Calculated properties

the reaction Ir(C2H4)2(Cp)* → Ir(C2H4)2* + (Cp)* on Ir(111) precovered with 5.6 NH per nm² (1.61 nm² of surface per periodic cell) was studied in harmonic transition-state theory on rev-vdW-DF2 (remark: this method missed its lab check on clean surfaces' barriers; the layer rearranges into a lower form than its reference; counts from the reactant's rearranged layer; the search may have missed a lower arrangement of the layer; a lower path, on which other bonds change too, may exist; the saddle is mainly another motion than the bond's breaking; may be too fast, as any rise to the separated fragments isn't counted), where its log10 of the forward rate constant in s⁻¹ at 200 °C equals -6.6, its log10 of the forward rate constant in s⁻¹ at 300 °C equals -3.3 and its log10 of the forward rate constant in s⁻¹ at 400 °C equals -1.0. CH<sub>2</sub>NCH<sub>2</sub>* → CH<sub>2</sub>NCH* + H* on Pt(111) was studied in harmonic transition-state theory on rev-vdW-DF2 (remark: this method missed its lab check on barriers), where its log10 of the forward rate constant in s⁻¹ at 200 °C equals 6.2, its log10 of the forward rate constant in s⁻¹ at 300 °C equals 7.5, its log10 of the forward rate constant in s⁻¹ at 400 °C equals 8.4 and its log₁₀(k_−1/s⁻¹), reverse step, per site with θ = 1 for each reacting adsorbate, T = 300 °C equals 5.3. Within harmonic transition-state theory on r2SCAN+rVV10//rev-vdW-DF2, the reaction HCOOH* → CHOH* + O* on Ru(0001) precovered with 5.9 O per nm² (1.02 nm² cell) (remark: the same calculation in rev-vdW-DF2 missed its lab check on clean surfaces' barriers; the barrier may be too high, as the path starts above the reactants' lowest state) is found to have a log10 of the forward rate constant in s⁻¹ at 200 °C of -0.8, a log10 of the forward rate constant in s⁻¹ at 300 °C of 1.4, a log10 of the forward rate constant in s⁻¹ at 400 °C of 3.0 and a log₁₀(k_−1/s⁻¹), reverse step, per site with θ = 1 for each reacting adsorbate, T = 300 °C of 4.1. SiH<sub>4</sub>* + I* → SiH<sub>3</sub>* + HI* over the Mo/Si-terminated (110) face of tetragonal MoSi<sub>2</sub> was studied in harmonic transition-state theory on RPBE//rev-vdW-DF2, where its log10 of the forward reaction rate per site in s⁻¹ at unit coverages and 200 °C equals -3.5, its log10 of the forward reaction rate per site in s⁻¹ at unit coverages and 300 °C equals -0.7, its log10 of the forward reaction rate per site in s⁻¹ at unit coverages and 400 °C equals 1.3 and its log₁₀(k_−1/s⁻¹), reverse step, per site with θ = 1 for each reacting adsorbate, T = 300 °C equals 9.2. the formation of Al(CH3CH(CH2)CH3)2Cl* and RuCl3* from Al(CH3CH(CH2)CH3)2* and RuCl4* on the Al/Ru termination of RuAl(110) was studied in harmonic transition-state theory on r2SCAN+rVV10//rev-vdW-DF2 (remark: the same calculation in rev-vdW-DF2 missed its lab check on barriers; the slab's lower magnetic state isn't used), where its log10 of the forward reaction rate per site in s⁻¹ at unit coverages and 200 °C equals 3.9, its log10 of the forward reaction rate per site in s⁻¹ at unit coverages and 300 °C equals 5.4, its log10 of the forward reaction rate per site in s⁻¹ at unit coverages and 400 °C equals 6.4 and its log₁₀(k_−1/s⁻¹), reverse step, per site with θ = 1 for each reacting adsorbate, T = 300 °C equals 6.6. Within harmonic transition-state theory on optB88-vdW//rev-vdW-DF2, the reaction Rh(EtCp)(cod)* → Rh(cod)* + (EtCp)* on Rh(111) precovered with 5.7 NH per nm² (1.57 nm² cell, cod: 1,5-cyclooctadiene) (remark: the same calculation in rev-vdW-DF2 missed its lab check on clean surfaces' barriers; the saddle is mainly another motion than the bond's breaking; may be too fast, as any rise to the separated fragments isn't counted) is found to have a log10 of the forward rate constant in s⁻¹ at 200 °C of 0.5, a log10 of the forward rate constant in s⁻¹ at 300 °C of 2.7 and a log10 of the forward rate constant in s⁻¹ at 400 °C of 4.3. the reaction MoH2(cyclo[C(CHCH3)CHCHCHCH])(EtCp)* → MoH2(EtCp)* + cyclo[C(CHCH3)CHCHCHCH]* on Mo(110) was studied in harmonic transition-state theory on RPBE//rev-vdW-DF2 (remark: an adsorbate's ring lies on the surface, and has nearly left its metal), where its log10 of the forward rate constant in s⁻¹ at 200 °C equals 11.8, its log10 of the forward rate constant in s⁻¹ at 300 °C equals 12.0 and its log10 of the forward rate constant in s⁻¹ at 400 °C equals 12.2. the reaction HfH(cyclo[CCHCHCHCH])CpCl* → HfH(cyclo[CCHCHCHCH])Cl* + (Cp)* on Hf/N-terminated HfN(100) was studied in harmonic transition-state theory on RPBE//rev-vdW-DF2 (remark: the barrier may be far too high, as the path may not begin at the reactant's lowest pose; the saddle is mainly another motion than the bond's breaking), where its log10 of the forward rate constant in s⁻¹ at 200 °C equals 4.2, its log10 of the forward rate constant in s⁻¹ at 300 °C equals 5.6, its log10 of the forward rate constant in s⁻¹ at 400 °C equals 6.6 and its log₁₀(k_−1/s⁻¹), reverse step, per site with θ = 1 for each reacting adsorbate, T = 300 °C equals 3.4. Within harmonic transition-state theory on optB88-vdW//rev-vdW-DF2, the reaction Cu(P(CH3)3)(Cp)* → Cu(P(CH3)3)* + (Cp)* on Al/Cu-terminated θ-CuAl2(101) (remark: the same calculation in rev-vdW-DF2 missed its lab check on barriers; a bond is so stretched that an adsorbate may be little more than its pieces; the saddle has no imaginary mode on a rigid slab) is found to have a log10 of the forward rate constant in s⁻¹ at 200 °C of 11.7, a log10 of the forward rate constant in s⁻¹ at 300 °C of 11.8 and a log10 of the forward rate constant in s⁻¹ at 400 °C of 11.9. the reaction iPr-dad* → 2 CH3CH(CH3)NCH* on Al-terminated NiAl(100) (iPr-dad: 1,4-diisopropyl-1,4-diazabutadiene) was studied in harmonic transition-state theory on rev-vdW-DF2 (remark: this method missed its lab check on barriers), where its log10 of the forward rate constant in s⁻¹ at 200 °C equals 4.9, its log10 of the forward rate constant in s⁻¹ at 300 °C equals 6.4, its log10 of the forward rate constant in s⁻¹ at 400 °C equals 7.4, its log₁₀(k_−1/s⁻¹), reverse step, per site with θ = 1 for each reacting adsorbate, T = 300 °C equals -2.4 and its log10 of the reactive sticking probability at 300 °C equals 0.0. the reaction Al(N(CH3)2)(acac)* → Al(acac)* + N(CH3)2* on Al-terminated Ni2Al3(10-11) (acac: acetylacetonate) was studied in harmonic transition-state theory on optB88-vdW//rev-vdW-DF2 (remark: the same calculation in rev-vdW-DF2 missed its lab check on barriers), where its log10 of the forward rate constant in s⁻¹ at 200 °C equals 7.7, its log10 of the forward rate constant in s⁻¹ at 300 °C equals 8.7, its log10 of the forward rate constant in s⁻¹ at 400 °C equals 9.4 and its log₁₀(k_−1/s⁻¹), reverse step, per site with θ = 1 for each reacting adsorbate, T = 300 °C equals 7.8. the reaction Mo(PF3)2* → Mo(PF3)* + PF3* on Mo/N-terminated β-Mo2N(001) was studied in harmonic transition-state theory on RPBE//rev-vdW-DF2 (remark: the barrier may be far too high, as the path may not begin at the reactant's lowest pose; no saddle, as the path falls straight to the products), where its log10 of the forward rate constant in s⁻¹ at 200 °C equals 6.8, its log10 of the forward rate constant in s⁻¹ at 300 °C equals 7.9, its log10 of the forward rate constant in s⁻¹ at 400 °C equals 8.7 and its log₁₀(k_−1/s⁻¹), reverse step, per site with θ = 1 for each reacting adsorbate, T = 300 °C equals 8.0.